When rhombohedral CaZrO<sub>3</sub> (#161) is calculated with DFT (r2SCAN), the average Ca vibrational frequency ω<sub>av</sub> is 219 cm⁻¹, the average Zr vibrational frequency ω<sub>av</sub> is 231 cm⁻¹ and the average O vibrational frequency ω<sub>av</sub> is 401 cm⁻¹.